Simulation summary

Task: estimate the r2SCAN meta-GGA result for a (110) slab of VBeCsO4 [F-43m] (remark: may be polar).
Answer: surface energy 1.84 J/m2

Task: estimate the r2SCAN meta-GGA result for the (210) surface of Zr4MoGe3 [I4/mcm].
Answer: surface energy 2.03 J/m2